r2SCAN+rVV10 run on C11H10N4O [Aea2, no. 41] finished: energy above hull (E_hull) = 190 meV/atom, atomisation energy per atom = 5.11 eV/atom, ρ_calc = 1.55 g/cm³
r2SCAN shifted to the HSE06 gap run on TlInGa2F8 [P-3m1, no. 164] finished: long-wavelength refractive index = 1.52, optical dielectric constant = 2.32, index of refraction n for 589 nm light = 1.56, long-wavelength refractive-index anisotropy = 0.000, birefringence at a wavelength of 589 nm = 0.005, Abbe number (ν_d) = 23
r2SCAN meta-GGA run on Y3IrSn [Cmcm, no. 63], 119Sn Mössbauer parameters finished: Sn IS vs. CaSnO3 or SnO2 = 1.91 mm/s, Sn quadrupole splitting = 1.45 mm/s, electric field gradient V_zz at Sn = -16.8 ×10²¹ V/m², asymmetry parameter η of the Sn EFG tensor = 0.49
r2SCAN meta-GGA run on Sr2AuIn7 [P4mm, no. 99] finished: color coordinate L* = 83, color coordinate a* = 1, b* = -1, chroma C* = 2
r2SCAN meta-GGA run on TaRhB3 [Cmcm, no. 63] finished: reflectance at a wavelength of 450 nm = 51 %, reflectance at a wavelength of 550 nm = 56 %, reflectance at a wavelength of 633 nm = 54 %, reflectance at a wavelength of 650 nm = 55 %
r2SCAN meta-GGA run on Y3Rh2 [I4/mcm] finished: Fermi-level density of states = 0.58 per eV per atom
r2SCAN+rVV10 run on KAuBr4 [P21/c] finished: average volume of potassium atoms by Bader partitioning = 21.5 Å3, average volume of gold atoms by Bader partitioning = 22.5 Å3, average volume of bromine atoms by Bader partitioning = 35.6 Å3
r2SCAN meta-GGA run on Ba3Sr4In4 [Immm] finished: magnetization = 0.008 T, degree of spin polarisation at the Fermi energy = 30 %